Calculated properties

| Formula | Space group | System | Functional | Remark | Result |
|---|---|---|---|---|---|
| thermal (non-plasma) ALD of MoSi$_2$ on the Mo/Si-terminated tetragonal MoSi$_2$(110) surface, MoBr$_4$ first, then SiH$_2$I$_2$ | - | doses: 10 Pa for 2 s then 100 Pa for 10 s, with 5 s purges | a mean-field microkinetic model on RPBE//rev-vdW-DF2 (worse than guessing on published processes) | this model missed its lab check; growth from the precursor alone may be false; some by-products' volatility is assumed; self-limited growth | net growth per cycle (GPC) of Mo at 200 °C 1.0 atoms/nm²; net growth per cycle (GPC) of Si at 200 °C 2.0 atoms/nm² |
| amorphous In-Ga mixed oxide with a molar In-to-Ga ratio of 1:1 | - | O atom (bonded to 2 In and 1 Ga; 3.12 Å from the defect) at interstitial H (charge -1; as a hydroxyl; nearest metals Ga at 2.5 Å, In at 2.5 Å, In at 2.7 Å, In at 2.7 Å and In at 2.8 Å) | DFT-r2SCAN | such values missed their lab check; a learned potential made the glass; it may ionize in a larger cell; metals trap two of the electrons, and in HSE06 such forms are almost never as stable as charge +1; includes a lasting rearrangement of the glass | oxygen-17 quadrupolar coupling C_Q 5.26 MHz; EFG tensor asymmetry 0.45 |
| diamond cubic Si | Fd-3m | Au on Si's site next to Sb on Si's site, charge +1, spin 1/2, about Cs symmetry, nucleus: Si with 4 Si at 2.35 to 2.37 Å, 7.81 Å from the atom with the most spin, mean of 2 alike | r2SCAN on HSE06 geometries | the ground state is unsure; the isotropic part lacks core polarization | ²⁹Si isotropic hf coupling (A$_{xx}$ + A$_{yy}$ + A$_{zz}$)/3 -11.6 MHz; anisotropic part b of the silicon-29 hyperfine interaction (where A∥ = a + 2b) -2.31 MHz |
| bare Cu(111) | - | Ni atom (in C3NiO3; bonded to 3 C, and to 3 Cu of the surface) of the adsorbed product of the step Ni(CO)4 → Ni(CO)3* + CO*, coverage 1.14 per nm² | r2SCAN+rVV10 | the product may have lower forms | interatomic distance between bonded Ni and C atoms 1.78 angstrom; min. Ni-Cu bond length (to surface) 2.47 angstrom; largest Ni(adsorbate)–Cu(surface) bond distance 2.48 angstrom; height h above the top non-H atom of the adsorbate-free slab 2.0 angstrom |
| OH-terminated α-Al$_2$O$_3$(0001) with 15.3 bridging OH nm⁻² | - | band of the symmetric Hf-O stretch of O bonded to C and Hf (mixed with the motion of the slab's own bonds; one mode per cell) at the reacting site after the step O-H* + Hf(OMe)4 → O-Hf(OMe)3* + MeOH, 1.4 nm² surface cell | r2SCAN+rVV10 | such values missed their lab check in r2SCAN+rVV10; the product may have lower forms; less sure, as it couples to atoms that were held | harmonic vibrational frequency 466 cm^-1; harmonic wavenumber after deuteration (H → D) 451 cm^-1 |
| the gas-phase protolysis AlH(CH3)2 + CH3CH(CH3)OH → Al(CH3CH(CH3)O)(CH3)2 + H2 | - | - | transition-state theory with Eckart tunneling on PBE0-D3(BJ)//ωB97X-D3(BJ) | the same calculation in ωB97M-V missed its lab check on rates; overstated, as the saddle lies below the reactants | log10 of the high-pressure-limit rate constant (cm³ molecule⁻¹ s⁻¹) at 100 °C -9.8; log10 of the high-pressure-limit rate constant (cm³ molecule⁻¹ s⁻¹) at 200 °C -10.9; log10 of the high-pressure-limit rate constant (cm³ molecule⁻¹ s⁻¹) at 300 °C -11.6; log10 of the high-pressure-limit rate constant (cm³ molecule⁻¹ s⁻¹) at 400 °C -12.1 |
| amorphous Ga-Zn mixed oxide with a molar Ga-to-Zn ratio of 2:1 | - | O atom (of a hydroxyl; neighbours Ga at 1.89 Å (which has 4 O), Zn at 2.07 Å (4 O); H at 0.968 Å; 0.97 Å from the defect) at interstitial H (charge -1; as a hydroxyl; nearest metals Ga at 2.4 Å, Zn at 2.6 Å, Zn at 2.7 Å, Zn at 3.1 Å and Ga at 3.2 Å) | HSE06 on r2SCAN geometries | such values missed their lab check; a learned potential made the glass; metals trap two of the electrons | oxygen-17 quadrupolar coupling C_Q -6.99 MHz; EFG tensor asymmetry 0.75 |
| beta-gallium sesquioxide | - | Pd substitutional on Ga, on Ga bonded to 6 O at 2.00 Å on average, magnetization 1 μB per cell at charge 0 and 2 μB per cell at charge -1 | DFT-HSE06 | the host also self-traps holes; such values missed their lab check | photoluminescence linewidth at 0 K for recombination of a valence-band hole with the defect in charge state -1 0.55 eV |
| gaseous Cr(CO)2 | - | name: dicarbonylchromium | binary-encounter-Bethe (BEB) theory on G0W0 levels//ωB97X-D3(BJ) | not checked against measurements; spin-contaminated | electron-impact TICS at 50 eV 10.4 Å²; electron-impact TICS at 70 eV 11.3 Å²; electron-impact TICS at 100 eV 11.4 Å²; electron-impact TICS at 200 eV 9.68 Å²; electron-impact TICS at 500 eV 6.08 Å²; electron-impact TICS at 1000 eV 3.80 Å² |
| amorphous In-Ga oxide (In:Ga = 1:5) | - | Ga atom (bonded to 4 O at 1.82 to 1.88 Å) (the lower in coupling of 2 such), defect-free, quenched sample 5 | DFT-r2SCAN | such values missed their lab check; a learned potential made the glass | ⁷¹Ga QCC (C_Q) 14.6 MHz; EFG tensor asymmetry 0.13 |
| the reaction P(CH3)3* → P(CH3)2* + CH3* on Al/Cu-terminated η2-CuAl(001) (axes b < c < a) | - | - | optB88-vdW//rev-vdW-DF2 | the same calculation in rev-vdW-DF2 missed its lab check | intrinsic activation energy of the surface step, from the adsorbed reactant 1.69 eV; E$_a$,app (from the gas-phase reactant) 0.27 eV |
| free-standing monolayer 1H-MoS$_2$ at 4% biaxial tension with two S vacancies, one in each face and as close as possible, plus one adsorbed Pt atom | - | adsorption site, 79-atom periodic sheet | HSE06+rVV10 on r2SCAN+rVV10 geometries | - | absolute HOMO level on the vacuum scale, atom side -6.05 eV; lowest unoccupied level relative to vacuum on the atom side -5.05 eV |
| diamond (carbon) | - | S–vacancy pair, ground-state configuration in each charge state | DFT-r2SCAN | - | lowest principal elastic dipole moment at charge -2 and E$_F$ = E$_v$ (positive sign: defect expands the lattice) -4.4 eV; middle of the three eigenvalues of the elastic dipole P, charge state q = -2, Fermi level pinned at the VBM, P > 0 for expansion 22.0 eV; maximum eigenvalue of the elastic dipole tensor P$_{ij}$ for q = -2 and E$_F$ = E$_{VBM}$ (positive = expansive) 22.0 eV |
| zirconium disilicide | Cmcm, #63 | Si diffusion via vacancies, self-diffusion, lattice parameters c < a < b, rich limits from the pure elements or spontaneous vacancy formation, competing phases neglected | DFT-r2SCAN | this method missed its lab check; diffusion in real samples may be far faster | activation energy for diffusion including vacancy formation in the zirconium-rich limit 1.35 eV; activation energy for diffusion including vacancy formation in the silicon-rich limit 2.14 eV |
| AlH2(C5H5)* → AlH$_2$* + C5H5* over Al/Rh-terminated RhAl(110) | - | - | r2SCAN+rVV10//rev-vdW-DF2 | the same calculation in rev-vdW-DF2 missed its lab check; an adsorbate's ring lies on the surface, and has nearly left its metal | intrinsic activation energy of the surface step, from the adsorbed reactant 0.44 eV |
| hydrogenated amorphous silicon carbon nitride (SiCN:H) with 21 at.% H (model composition Si$_{46}$N$_{32}$C$_{26}$H$_{28}$) | - | reaction Si-H + H2 → Si-H + H2 of one molecule with one Si-H bond, cleavage of one 1.47 Å bond chosen for a low-lying transition state, between an attacked Si bonded to 1 H, 2 N and 1 C and a leaving H bonded to 1 Si | transition-state theory on r2SCAN+rVV10 | not checked against measurements; the glass is a bond-switching model; this glass's gap and easiest reactions may be those of defects; may be several orders of magnitude too high; the highest of 2 saddles; the H passes by way of another atom; no tunnelling or back reaction | decadic logarithm of the rate coefficient in s⁻¹ for a molecule in the site neighbouring the bond at 25 °C -8.6; log10 of the reaction rate per bond in s⁻¹ at 25 °C, in equilibrium with the gas at 1 bar -31.6 |